Computed values

We ran optB88-vdW on hexagonal close-packed elemental silver (+2.4% (10-10) biaxial strain, out-of-plane dimension fixed) and found that its D(E) averaged from about 0.2 eV below to about 0.2 eV above EF is 0.283 states/eV per atom, its Fermi-surface average of vF is 13.83 10⁵ m/s, its elastic strain energy is 14.63 meV per atom and its mean biaxial stress (tension positive) is 5.133 GPa.
When HfRuSi (F-43m) is calculated with DFT-PBE, the D(E) averaged from about 0.2 eV below to about 0.2 eV above EF is 1.269 states/eV per atom and the Fermi-surface average of vF is 3.073 10⁵ m/s.